Q: What does PBEsol+U give for Sc₂HfO (P6₃/mmc)?
A: The DOS within ~0.2 eV of E_F is 0.782 states/eV per atom.

Task: estimate the HLE17 result for ThCr2Si2-type SrCo₂Si₂.
Answer: DOS within ~0.2 eV of E_F 0.499 states/eV per atom

Q: What does r2SCAN give for GaAl2P3 (P3m1) (at 2 GPa)?
A: The volume change is -2.104 %.

Task: estimate the SG4 result for Sc₄AlGa₃ (Cm) (at 10 GPa).
Answer: calculated band gap 0.0 eV

Q: What does HSE06 give for TaP2 (P6/mmm)?
A: The E_f is 0.3 eV atom⁻¹.

Task: estimate the PET-MAD-S 1.6 (machine-learned potential) result for Al2Ga4PAs5 (Pmm2).
Answer: bulk elastic modulus 68 GPa

Task: estimate the PET-MAD-S 1.6 (machine-learned potential) result for Al₃PAs₂ (I4̄m2) (+2% biaxial strain in the (001) plane, other dimensions held).
Answer: strain-induced change in total energy 8.537 meV atom⁻¹ and average in-plane stress (σ_xx + σ_yy)/2 (tensile > 0) 2.978 GPa

Q: What does HISS give for LaNi3Cu2 (P6/mmm) (+2.4% biaxial strain in the (0001) plane, other dimensions held)?
A: The DOS within ~0.2 eV of E_F is 0.292 states/eV per atom, the strain-induced change in total energy is 14.22 meV atom⁻¹ and the average in-plane stress (σ_xx + σ_yy)/2 (tensile > 0) is 6.154 GPa.

Task: estimate the B1WC result for LaSi₂TaO₈ (I4̄m2).
Answer: calculated band gap 4.4 eV

Task: estimate the vdW-DF-cx result for Ba₂SrPbTe₂S₂ (P2/m) (remark: doubtful).
Answer: hole conductivity effective mass (directional harmonic mean) 0.476 m0

Task: estimate the PET-OMAD-S (machine-learned potential) result for wurtzite magnesium selenide (P6₃mc).
Answer: mean κ_lat (T = 300 K) 12.45 W/mK, lattice thermal conductivity perpendicular to the c axis at 300 K 11.77 W/mK, κ_L along the c axis at 300 K 13.81 W/mK and mean phonon thermal conductivity κ_ph at 300 K, excluding phonon-isotope scattering 13.08 W/mK

Task: estimate the HISS+SOC result for Au₂ZnCl₄ (I4̄2m).
Answer: calculated minimum direct energy gap 2.632 eV and hole conductivity effective mass (directional harmonic mean) 1.271 m0

Q: What does r2SCAN give for CsPbInCl₆ (P312) (-0.8% uniaxial strain along [11-20])?
A: The strain-induced change in total energy is 0.052 meV atom⁻¹ and the axial stress under uniaxial loading (tensile positive) is -0.056 GPa.

Task: estimate the r2SCAN+D3(BJ) result for Zr₂SSeTe₂ (P3m1) (-1% uniaxial strain along [11-20]).
Answer: DOS within ~0.2 eV of E_F 0.144 states/eV per atom, strain-induced change in total energy 0.771 meV atom⁻¹ and axial stress under uniaxial loading (tensile positive) -0.861 GPa

Task: estimate the GW (G0W0 from r2SCAN) result for SnSi3 (P-4m2).
Answer: calculated band gap 0.8 eV

Task: estimate the mBEEF result for TaIrGe (P6̄m2).
Answer: E_f -0.6 eV atom⁻¹